DFT results

Mg2Y3Au3Zn in Amm2, (010) slab, 13.0-Å-thick slab | BEEF-vdW | density of states within about 0.2 eV of the Fermi energy: 0.852 states/eV per atom
Hf2PdAl3 in P63/mmc | r2SCAN | a: 5.297 Å | lattice constant c: 8.328 Å
LaNi2Ga, (10-10) film, about 11 Å thick (on the ordered crystal's own axes) | HSE06 | calculated E_g: 0.00 eV
Mg3Pt4Zn in I4/mmm, neutral Zn vacancy, 32-atom cell, from the pure elements | HSE06 (remark: doubtful: it includes the strain energy of another functional's geometry) | formation energy E_f: 2.16 eV
Ag7Cu3 in R-3m, neutral copper vacancy (12-fold site), periodic cell with 40 atoms | SOGGA | density of states within about 0.4 eV of the Fermi energy: 0.288 states/eV per atom
Mg5In4Al in P4/mmm | r2SCAN | heat of formation: -0.10 eV per atom
Sr3LaNi8 in R3m | PBEsol | atomic volume: 16.0 Å^3/atom
VMoTaO6 in P-421m, (101) surface, 8.3 Å film | r2SCAN | surface energy per unit area: 1.73 J/m^2
SiSe2 in P-4m2, sheet, 2 layers | r2SCAN+D3(BJ) | energy of cleavage: 0.29 J/m^2
ZrNi4Ag in F-43m | AM05 | density of states within about 0.4 eV of the Fermi energy: 0.785 states/eV per atom
MoAl5 in P6_322, antimony substitutional on molybdenum, substitution level 1/8 | PBEsol | density of states within about 0.4 eV of the Fermi energy: 0.325 states/eV per atom
YAg5 in F-43m, zinc substitutional on silver (6-fold site), substitution level 1/20 | HSE06 | energy of substitution: -0.43 eV
In3Ga4P6As in Cm, neutral interstitial indium, periodic cell with 28 atoms | HSE06 | calculated widest gap in the density of states around E_F: 1.161 eV | calculated E_gap (HOMO-LUMO): 0.000 eV
AuAsTe in Pnma | mBEEF | density of states within about 0.4 eV of the Fermi energy: 0.276 states/eV per atom
Ag2Cr2SiS6 in C2/m | PBEsol (remark: not the ground state) | maximum spin magnetic moment on a single atom: 2.688 μB
Ga8Te3Se5 in P3m1, P substituting for Se (site 5 of 5), 6.67% P | r2SCAN+D3(BJ) | a: 3.885 Å | lattice constant c: 32.24 Å | average distance from the dopant site to its 3 nearest neighbors: 2.344 Å | relative change in mean atomic volume: -1.222 %